DFT results

Formula & Space group & Case & Method & Remark & Result & measured \\
\hline
4H-SiC co-doped with Al (10^18.1 cm⁻³) and Ge (10^19.8 cm⁻³) and grown at 1750 °C with an anion share of 1 & - & - & VASP (PBEsol with hybrid band edges) & in holes, at the solubility limit & log10 of the doping limit per cm³ 17.39 & - \\
aluminum alloyed with 0.15% calcium and having 120 nm grains with Σ5(310) boundaries & - & - & PBE saddle and defect formation energies & - & activation energy of the metal in the covered boundary 0.984 eV & - \\
Tb$_{2}$Rh$_{3}$Sn$_{5}$ & Ibam, #72 & - & PBEsol & 4f moments left out & magnetic moment 0.00 μB/atom & - \\
Ta$_{2}$NbBi & P4/mmm, #123 & - & r²SCAN+rVV10 & - & formation energy 0.01 eV/atom & - \\
AlOBr & Pmmn & - & DD-r²SCANH with spin-orbit coupling & - & calculated band gap 7.03 eV & - \\
OsRh$_{2}$Ir$_{2}$ & I4/mmm, #139 & - & r2SCAN & - & density 18.54 g/cm³; energy above competing phases 13 meV/atom; cohesive energy 6.66 eV/atom; states at Fermi level 1.00 per eV per atom & - \\
SiS2 & Pmna & - & r2SCAN & - & density 2.08 g/cm³; energy above competing phases 14 meV/atom; cohesive energy 4.27 eV/atom & SiS2 (Ibam): cohesive energy = 4.21 eV per atom (heats of formation); SiS2 (orthorhombic, Ibam): density = 2.02 g/cm³ \\
GdSAt & Pmmn, #59 & - & r²SCAN+rVV10 & - & largest atomic moment 6.97 μB; magnetisation 0.00 T; lead of parallel spins over the best other order -3 meV per magnetic atom & - \\
NpO3 & P4/mmm & - & r2SCAN & - & volume 50.7 Å³/atom & - \\
CsYNi$_{4}$As$_{4}$(001) & P4/mmm, #123 & no spin & r2SCAN & - & surface energy 0.33 J/m2 & - \\
TaB & Cmcm & - & PBE & - & magnetic moment 0.00 μB/atom & - \\
GaN: GaN with 3 F added and 1 Ga removed, in charge state +1, structure b4c29f & - & - & our DFT code (PBEsol) & - & energy from the start -0.20 eV & - \\
TlSbF$_{8}$ & P$\bar{1}$, #2 & - & optB86b-vdW & - & density 5.54 g/cm³; energy above competing phases 13 meV/atom & - \\
Co$_{2}$NiGa$_{3}$ & P2$_{1}$/m, #11 & - & r2SCAN & - & density 9.03 g/cm³; cohesive energy 4.02 eV/atom; states at Fermi level 0.291 per eV per atom & - \\
ReAlSi(110) & I4mm, #107 & - & PET-MAD & - & energy of H2's fragments side by side by a learned potential, which relaxed the structures -1.61 eV & - \\
Y$_{6}$Ag$_{4}$Hg$_{3}$O$_{14}$ & P6$_{3}$/m, #176 & - & r2SCAN & - & formation energy -2.25 eV/atom & - \\